Computed values

GaZn11Zr (C2/m, #12)
functional: DFT (r2SCAN)
maximum ρλ over the transport axes: 18.8 ×10⁻¹⁶ Ω m²

GaPt3La2 (Fmmm, #69)
functional: DFT (r2SCAN)
maximum ρλ over the transport axes: 28.4 ×10⁻¹⁶ Ω m²

MgRhCu (Imma)
functional: DFT (r2SCAN)
maximum ρλ over the transport axes: 13.1 ×10⁻¹⁶ Ω m²

AlIr5Mg2P2 (P4/mbm, #127)
functional: DFT (r2SCAN)
maximum ρλ over the transport axes: 40.5 ×10⁻¹⁶ Ω m²